First-principles data

compound  symmetry  system  functional  cell volume per atom [Å³/atom]
trigonal MoHfN₂  P3̄m1, #164  -  DFT (PBEsol)  10.7
AuBe5-type Ni₅Zr  -  -1.6% isotropic strain within the (111) plane  DFT (PBE)  12.3